- tetragonal (P42/nmc) HfO2 with N on 3.12% of the anion sites and F on 3.12% of the anion sites, stress-free, Hf32O60N2F2 cell: LDA (remark: not checked against measurements; the tetragonal cell is distorted, and is tetragonal only on average) shortest cell edge in the pseudocubic setting 5.012 Å, intermediate-length cell edge in the pseudocubic setting 5.041 Å, longest pseudocubic lattice parameter 5.124 Å
- vacancy-containing Hf₀.₇₅Zr₀.₂₅O₂, antipolar o-phase (Pbca), 4.69% of O lattice sites unoccupied without compensation, fully relaxed Hf₂₄Zr₈O₆₁ supercell, one special quasi-random structure: r2SCAN (remark: not checked against measurements) shortest cell edge in the pseudocubic setting 5.016 Å, intermediate-length cell edge in the pseudocubic setting 5.051 Å, longest pseudocubic lattice parameter 5.235 Å
- tetragonal (P42/nmc) ZrO2 with In on 6.25% of the cation sites and compensating vacancies on 1.56% of the O sites, stress-free, one quasi-random Zr30In2O63 cell: HSE06 (remark: not checked against measurements) shortest cell edge in the pseudocubic setting 5.081 Å, intermediate-length cell edge in the pseudocubic setting 5.083 Å, longest pseudocubic lattice parameter 5.197 Å
- Al-doped m-Hf₀.₅Zr₀.₅O₂ (P21/c), 12.5 cat% Al, with 3.12% compensating O vacancies, epitaxial constraint: polar phase (111), biaxial strain -2%, orientation of lowest energy for this phase, 1 SQS, Hf₁₄Zr₁₄Al₄O₆₂: PBEsol (remark: not checked against measurements; the monoclinic phase is strongly distorted) shortest cell edge in the pseudocubic setting 5.036 Å, intermediate-length cell edge in the pseudocubic setting 5.100 Å, longest pseudocubic lattice parameter 5.283 Å
- In-doped m-ZrO₂ (P21/c), 6.25 cat% In, with 1.56% compensating O vacancies, epitaxial constraint: polar phase (001), biaxial strain -2%, orientation of lowest energy for this phase, 1 SQS, Zr₃₀In₂O₆₃: LDA (remark: not checked against measurements) shortest cell edge in the pseudocubic setting 4.924 Å, intermediate-length cell edge in the pseudocubic setting 5.108 Å, longest pseudocubic lattice parameter 5.336 Å
- tetragonal (P42/nmc) ZrO2 with La on 6.25% of the cation sites and Ta on 6.25% of the cation sites, clamped to the polar phase's (001) plane at -2% biaxial strain, in its own lowest orientation, one quasi-random Zr28La2Ta2O64 cell: LDA (remark: not checked against measurements) shortest cell edge in the pseudocubic setting 4.951 Å, intermediate-length cell edge in the pseudocubic setting 5.125 Å, longest pseudocubic lattice parameter 5.141 Å
- t-phase HfO₂ (P42/nmc) with 3.12% Ca (cation-site basis) and 1.56% compensating O vacancies (O-site basis), epitaxial constraint: polar phase (111), biaxial strain -2%, orientation of lowest energy for this phase, 1 SQS, Hf₃₁CaO₆₃: LDA (remark: not checked against measurements; the tetragonal cell is distorted, and is tetragonal only on average) shortest cell edge in the pseudocubic setting 5.050 Å, intermediate-length cell edge in the pseudocubic setting 5.052 Å, longest pseudocubic lattice parameter 5.169 Å
- Ge-doped antipolar orthorhombic Pbca HfO₂ with 18.8% of the cation sites occupied by Ge, fully relaxed Hf₂₆Ge₆O₆₄ supercell, one special quasi-random structure: LDA (remark: not checked against measurements) shortest cell edge in the pseudocubic setting 4.915 Å, intermediate-length cell edge in the pseudocubic setting 4.978 Å, longest pseudocubic lattice parameter 5.124 Å
- tetragonal (P42/nmc) ZrO2 with Gd on 12.5% of the cation sites, Ti on 6.25% of the cation sites and compensating vacancies on 3.12% of the O sites, stress-free, one quasi-random Zr26Gd4Ti2O62 cell: r2SCAN+rVV10 (remark: not checked against measurements) shortest cell edge in the pseudocubic setting 5.107 Å, intermediate-length cell edge in the pseudocubic setting 5.137 Å, longest pseudocubic lattice parameter 5.162 Å
- tetragonal (P42/nmc) HfO2 with Gd on 6.25% of the cation sites and compensating vacancies on 1.56% of the O sites, clamped to the polar phase's (111) plane at -1% biaxial strain, in its own lowest orientation, one quasi-random Hf30Gd2O63 cell: r2SCAN (remark: not checked against measurements; the tetragonal cell is distorted, and is tetragonal only on average) shortest cell edge in the pseudocubic setting 5.091 Å, intermediate-length cell edge in the pseudocubic setting 5.117 Å, longest pseudocubic lattice parameter 5.173 Å
- orthorhombic Pbcn (non-polar) ZrO₂ doped with Mo at a 12.5% cation-site fraction, charge balanced by cation vacancies at a 6.25% cation-site fraction, fully relaxed Zr₂₆Mo₄O₆₄ supercell, one special quasi-random structure: PBEsol (remark: not checked against measurements) shortest cell edge in the pseudocubic setting 5.015 Å, intermediate-length cell edge in the pseudocubic setting 5.089 Å, longest pseudocubic lattice parameter 5.411 Å
- tetragonal (P42/nmc) Hf0.5Zr0.5O2 with Y on 6.25% of the cation sites and compensating vacancies on 1.56% of the O sites, stress-free, one quasi-random Hf15Zr15Y2O63 cell: r2SCAN+rVV10 shortest cell edge in the pseudocubic setting 5.080 Å, intermediate-length cell edge in the pseudocubic setting 5.089 Å, longest pseudocubic lattice parameter 5.166 Å